Task: estimate the HSE06 result for the In-Sc pair (In_{Hf}–Sc_{Hf}) in baddeleyite-type HfO₂ (charge -1, spin 1/2, about C1 symmetry, nucleus: O with 2 Hf at 2.01 to 2.12 Å and 1 In at 2.11 Å, 2.93 Å from the atom with the most spin) (remark: a lower, rearranged state exists).
Answer: net p spin on the atom (in its PAW sphere) 0.025 electrons